(NH₄)₃Si₄H₈Cl₃ (space group P2) by r²SCAN -> average volume per atom 11.5 Å³/atom